Computed values

| Formula | Space group | Theory | Result |
|---|---|---|---|
| ordered SnTe₀.₅S₀.₅ | Pmc2₁ | HSE | theoretical smallest valence-to-conduction band separation at the same k-point 0.90 eV; theoretical electronic band gap Eg with SOC included 0.41 eV; theoretical lowest direct energy gap with spin–orbit effects 0.86 eV |
| SrCaAuBi | F-43m | r2SCAN+rVV10 | nearest-neighbour Ca–Au distance 3.35 Å; nearest-neighbour Sr–Au distance 3.35 Å; nearest-neighbour Sr–Bi distance 3.35 Å |
| Ca₃Fe₂Mo₂O₁₂ | P1 | r2SCAN+U | nearest-neighbour Mo–O distance 1.81 Å; nearest-neighbour Fe–O distance 1.94 Å; nearest-neighbour Ca–O distance 2.32 Å |
| La₅In₂Ge | Pbam | r²SCAN | real dielectric function ε1(633 nm) -2.1; ε″(633 nm) 21 |
| C₈H₁₂CuN₆O₆ | P-1 | r2SCAN+rVV10 | Bader partial charge averaged over Cu sites 1.14 e; Bader partial charge averaged over C sites 0.86 e; Bader partial charge averaged over O sites -1.00 e; Bader partial charge averaged over N sites -0.99 e; Bader partial charge averaged over H sites 0.33 e |
| Ag₃TaBr₂Cl₆ | C2/m | r2SCAN+rVV10 | volume 25.4 Å3/atom |
| K₂CuHCl₆ | P2₁/c | r2SCAN+rVV10 | magnitude of the Cu quadrupole coupling constant 61.8 MHz; highest nuclear quadrupole resonance frequency of copper 30.9 MHz; Vzz(H) 0.43 ×10²¹ V/m²; asymmetry parameter of the electric field gradient at H 0.02; magnitude of the H quadrupole coupling constant 0.030 MHz; highest nuclear quadrupole resonance frequency of hydrogen 0.023 MHz |
| MgPuCl₆ | C2/m | HSE | theoretical smallest valence-to-conduction band separation at the same k-point 2.65 eV |
| Sc₅TiP₆ | C2/m | r²SCAN | number of 3d electrons per scandium atom in filled states 1.8; number of 3d electrons per titanium atom in filled states 2.7; centre of gravity of the occupied Ti 3d states with respect to the Fermi energy -2.90 eV; number of 3p electrons per phosphorus atom in filled states 4.0; centre of gravity of the occupied P 3p states with respect to the Fermi energy -3.11 eV |
| Rb2SbClF6 | C2/m | r2SCAN shifted to the HSE06 gap | direct optical absorption onset E_onset at 1 μm⁻¹ 3.95 eV; theoretical onset–gap separation (E_onset − E_gap) 0.10 eV; direct optical absorption onset E_onset at 10 μm⁻¹ 7.45 eV; optical absorption coefficient for vertical transitions at a wavelength of 589 nm 0.00 per μm; η_max of an ideal 0.5 μm thick solar cell (direct transitions only) 0.1 % |
| Ag₂Zn₃ | Immm | r²SCAN | average Bader volume of Ag 17.5 Å3; average Bader volume of Zn 14.1 Å3 |
| ZrTe₅ | Cm | r2SCAN+rVV10 shifted to the HSE06 gap | theoretical onset–gap separation (E_onset − E_gap) 0.35 eV; direct optical absorption onset E_onset at 10 μm⁻¹ 1.09 eV; optical absorption coefficient for vertical transitions at a wavelength of 589 nm 63 per μm; η_max of an ideal 0.5 μm thick solar cell (direct transitions only) 14.8 % |
| CsBiCuCl₅ | C2/c | r2SCAN+rVV10 | average Bader volume of Cs 38.3 Å3; average Bader volume of Bi 20.9 Å3; average Bader volume of Cu 15.2 Å3; average Bader volume of Cl 33.3 Å3 |
| Ti₄V₃Mn₅ | Amm2 | r²SCAN | spontaneous magnetization 0.28 T; Fermi-level spin polarization -2 % |
| Zr₄CuInC₂ | P-6m2 | r²SCAN | magnitude of the In quadrupole coupling constant 479 MHz; highest nuclear quadrupole resonance frequency of indium 79.9 MHz; Vzz(C) 0.15 ×10²¹ V/m²; asymmetry parameter of the electric field gradient at C 0.00 |
| Sr₂Pd₄Sn₃ | Cmce | r²SCAN | Fermi-level DOS projected onto Sr 4d orbitals (per eV per Sr atom) 0.36; Fermi-level DOS projected onto Pd 4d orbitals (per eV per Pd atom) 0.24; Fermi-level DOS projected onto Sn 5s orbitals (per eV per Sn atom) 0.064; Fermi-level DOS projected onto Sn 5p orbitals (per eV per Sn atom) 0.53 |